{"formula": "Ti2BeB3", "sg": "P6/mmm, no. 191", "case": "spin-orbit: if heavy", "xc": "r2SCAN", "phonon-limited resistivity at 300 K along the most conductive direction (r2SCAN, with any spin-orbit correction) [micro-ohm cm]": 8.94, "ρ_max/ρ_min over directions (r2SCAN, SOC-corrected where applicable)": 1.53, "ρ_ph(77 K) from Ziman's formula (r2SCAN, with any SOC correction) [micro-ohm cm]": 0.35, "phonon-limited temperature coefficient of resistivity α (300 K) [% per K]": 0.522, "τ_Drude (300 K, r2SCAN, SOC-corrected where applicable) [fs]": 24.0, "unscreened free-carrier plasma energy (r2SCAN meta-GGA, any SOC correction included) [eV]": 4.49}
{"formula": "CaCu2Ga", "sg": "P63/mmc", "case": "spin-orbit: if heavy", "xc": "r2SCAN", "phonon-limited resistivity at 300 K along the most conductive direction (r2SCAN, with any spin-orbit correction) [micro-ohm cm]": 6.59, "ρ_max/ρ_min over directions (r2SCAN, SOC-corrected where applicable)": 5.48, "ρ_ph(77 K) from Ziman's formula (r2SCAN, with any SOC correction) [micro-ohm cm]": 1.70, "r2SCAN phonon-limited temperature coefficient of resistivity α at 300 K with any correction for spin-orbit coupling [% per K]": 0.351, "τ_Drude (300 K, r2SCAN, SOC-corrected where applicable) [fs]": 13.3, "unscreened free-carrier plasma energy (r2SCAN meta-GGA, any SOC correction included) [eV]": 6.37}
{"formula": "Sc5As4Se", "sg": "I4/m, no. 87", "case": "spin-orbit: if heavy", "xc": "r2SCAN", "phonon-limited resistivity at 300 K along the most conductive direction (r2SCAN, with any spin-orbit correction) [micro-ohm cm]": 16.22, "ρ_max/ρ_min over directions (r2SCAN, SOC-corrected where applicable)": 1.05, "phonon-limited electrical resistivity at 77 K from the Ziman formula [micro-ohm cm]": 1.65, "r2SCAN phonon-limited temperature coefficient of resistivity α at 300 K with any correction for spin-orbit coupling [% per K]": 0.389, "τ_Drude (300 K, r2SCAN, SOC-corrected where applicable) [fs]": 23.8, "unscreened free-carrier plasma energy (r2SCAN meta-GGA, any SOC correction included) [eV]": 3.50}
{"formula": "LiLaZn12", "sg": "Fm-3c, no. 226", "case": "spin-orbit: if heavy", "xc": "r2SCAN", "phonon-limited resistivity at 300 K along the most conductive direction (r2SCAN, with any spin-orbit correction) [micro-ohm cm]": 21.77, "ρ_max/ρ_min over directions (r2SCAN, SOC-corrected where applicable)": 1.00, "phonon-limited electrical resistivity at 77 K from the Ziman formula [micro-ohm cm]": 3.82, "r2SCAN phonon-limited temperature coefficient of resistivity α at 300 K with any correction for spin-orbit coupling [% per K]": 0.357, "τ_Drude (300 K, r2SCAN, SOC-corrected where applicable) [fs]": 23.4, "unscreened free-carrier plasma energy (r2SCAN meta-GGA, any SOC correction included) [eV]": 3.10}
{"formula": "Ti7B10N2", "sg": "P-6m2", "xc": "r2SCAN", "phonon-limited resistivity at 300 K along the most conductive direction (r2SCAN, with any spin-orbit correction) [micro-ohm cm]": 22.88}
{"formula": "Zr4BeB7", "sg": "P-6m2", "case": "spin-orbit: if heavy", "xc": "r2SCAN", "phonon-limited resistivity at 300 K along the most conductive direction (r2SCAN, with any spin-orbit correction) [micro-ohm cm]": 7.24, "ρ_max/ρ_min over directions (r2SCAN, SOC-corrected where applicable)": 1.16, "ρ_ph(77 K) from Ziman's formula (r2SCAN, with any SOC correction) [micro-ohm cm]": 0.39, "phonon-limited temperature coefficient of resistivity α (300 K) [% per K]": 0.504, "τ_Drude (300 K, r2SCAN, SOC-corrected where applicable) [fs]": 27.6, "unscreened free-carrier plasma energy (r2SCAN meta-GGA, any SOC correction included) [eV]": 4.83}
{"formula": "Zr3BeB5", "sg": "Amm2", "xc": "r2SCAN", "phonon-limited resistivity at 300 K along the most conductive direction (r2SCAN, with any spin-orbit correction) [micro-ohm cm]": 8.41}
{"formula": "V-phase Sc2AlSi2", "case": "spin-orbit: if heavy", "xc": "r2SCAN", "phonon-limited resistivity at 300 K along the most conductive direction (r2SCAN, with any spin-orbit correction) [micro-ohm cm]": 23.84, "ρ_max/ρ_min over directions (r2SCAN, SOC-corrected where applicable)": 1.20, "ρ_ph(77 K) from Ziman's formula (r2SCAN, with any SOC correction) [micro-ohm cm]": 2.36, "r2SCAN phonon-limited temperature coefficient of resistivity α at 300 K with any correction for spin-orbit coupling [% per K]": 0.408, "τ_Drude (300 K, r2SCAN, SOC-corrected where applicable) [fs]": 16.5, "unscreened free-carrier plasma energy (r2SCAN meta-GGA, any SOC correction included) [eV]": 3.33}